We ran r²SCAN on Ca₅Au₆ (Immm) and found that its nearest neighbours (Ca–Au) is 2.95 Å.
We ran r²SCAN on Au₂AlSn (P2₁/m) and found that its nearest neighbours (Au–Al) is 2.57 Å and its nearest neighbours (Au–Sn) is 2.81 Å.
When CaLaMg₂ (P4/mmm) is calculated with r²SCAN, the nearest neighbours (Ca–Mg) is 3.45 Å and the nearest neighbours (La–Mg) is 3.46 Å.
When Cs₂NaCrCl₆ (Fm3̄m) is calculated with r2SCAN+U+rVV10, the nearest neighbours (Cr–Cl) is 2.37 Å, the nearest neighbours (Na–Cl) is 2.74 Å and the nearest neighbours (Cs–Cl) is 3.62 Å.
When RbLuGeSe3 (P21/m) is calculated with r2SCAN+rVV10, the nearest neighbours (Ge–Se) is 2.44 Å, the nearest neighbours (Lu–Se) is 2.76 Å and the nearest neighbours (Rb–Se) is 3.41 Å.
We ran r²SCAN on Y₄C₂SbS (P6̄m2) and found that its nearest neighbours (Y–C) is 2.51 Å, its nearest neighbours (Y–S) is 2.84 Å and its nearest neighbours (Y–Sb) is 3.23 Å.
When Li₂FeScO₄ (Imma) is calculated with r2SCAN+U, the nearest neighbours (Fe–O) is 2.05 Å, the nearest neighbours (Sc–O) is 2.09 Å and the nearest neighbours (Li–O) is 2.15 Å.
When K₃CeU₂S₆ (C2/m) is calculated with r2SCAN+rVV10, the nearest neighbours (U–S) is 2.83 Å, the nearest neighbours (Ce–S) is 2.88 Å and the nearest neighbours (K–S) is 3.17 Å.
When BaSbS₂F (P4/nmm) is calculated with r²SCAN, the nearest neighbours (Sb–S) is 2.37 Å and the nearest neighbours (Ba–F) is 2.62 Å.
When CsLiPr₂S₄ (Cmcm) is calculated with r2SCAN+rVV10, the nearest neighbours (Li–S) is 2.41 Å, the nearest neighbours (Pr–S) is 2.83 Å and the nearest neighbours (Cs–S) is 3.46 Å.
We ran r2SCAN+rVV10 on AgBi₂GeTe₄ (P2/m) and found that its nearest neighbours (Ag–Te) is 2.98 Å, its nearest neighbours (Ge–Te) is 2.98 Å and its nearest neighbours (Bi–Te) is 3.16 Å.
When Ca2AgAu3Sn4 (P-4m2) is calculated with r²SCAN, the nearest neighbours (Au–Sn) is 2.63 Å, the nearest neighbours (Ag–Sn) is 2.76 Å and the nearest neighbours (Ca–Sn) is 3.43 Å.
We ran r²SCAN on dhcp aluminium (P6₃/mmc) and found that its nearest neighbours (Al–Al) is 2.82 Å.
When NaNpVCl₆ (P3̄1c) is calculated with r2SCAN+U, the nearest neighbours (V–Cl) is 2.52 Å, the nearest neighbours (Np–Cl) is 2.76 Å and the nearest neighbours (Na–Cl) is 2.84 Å.
We ran r²SCAN on LaRu₂Ga₃ (Cmcm) and found that its nearest neighbours (Ru–Ga) is 2.47 Å and its nearest neighbours (La–Ga) is 3.05 Å.
When Fe₂NiIr₆ (P4₂/mnm) is calculated with r²SCAN, the nearest neighbours (Fe–Ir) is 2.62 Å and the nearest neighbours (Ni–Ir) is 2.63 Å.
When BaAg₂Al₆ (P4/mmm) is calculated with r²SCAN, the nearest neighbours (Ag–Al) is 2.68 Å, the nearest neighbours (Al–Al) is 2.76 Å and the nearest neighbours (Ba–Ag) is 3.60 Å.
We ran r²SCAN on Y₃Fe₂Ga₉ (Immm) and found that its nearest neighbours (Fe–Ga) is 2.51 Å, its nearest neighbours (Ga–Ga) is 2.53 Å, its nearest neighbours (Y–Fe) is 3.00 Å and its nearest neighbours (Y–Ga) is 3.03 Å.
When BaAu11 (I41/amd) is calculated with r²SCAN, the nearest neighbours (Au–Au) is 2.74 Å and the nearest neighbours (Ba–Au) is 3.57 Å.
We ran r²SCAN on NaSrPt₆B₂ (P6/mmm) and found that its nearest neighbours (Pt–B) is 2.18 Å and its nearest neighbours (Na–Sr) is 2.81 Å.
We ran r²SCAN on Hf₃NiCu₂Zn₃ (P6̄2m) and found that its nearest neighbours (Ni–Zn) is 2.47 Å, its nearest neighbours (Cu–Zn) is 2.55 Å and its nearest neighbours (Hf–Ni) is 2.70 Å.
We ran r²SCAN on La₅Ru₃Al₂ (I2₁3) and found that its nearest neighbours (Ru–Al) is 2.63 Å and its nearest neighbours (La–Ru) is 2.80 Å.
When SrAgBi₂ (I4/mmm) is calculated with r2SCAN+rVV10, the nearest neighbours (Ag–Bi) is 2.93 Å, the nearest neighbours (Bi–Bi) is 3.32 Å and the nearest neighbours (Sr–Bi) is 3.42 Å.
We ran r²SCAN on Ti₂FeGe₂ (P4/mbm) and found that its nearest neighbours (Ge–Ge) is 2.45 Å, its nearest neighbours (Fe–Ge) is 2.49 Å and its nearest neighbours (Ti–Ge) is 2.54 Å.